Simulation summary

NiCu3O6 in Cmmm by r²SCAN (remark: the magnetic order is undecided) -> maximum atomic magnetic moment μ_max 0.95 μ_B, magnetization 0.26 T, Fermi-level spin polarization magnitude 7 %, E(lowest non-FM order) − E(FM) -2 meV per magnetic atom
Ni10O9 in R-3m by r²SCAN -> maximum atomic magnetic moment μ_max 1.57 μ_B, magnetization 0.00 T, E(lowest non-FM order) − E(FM) -183 meV per magnetic atom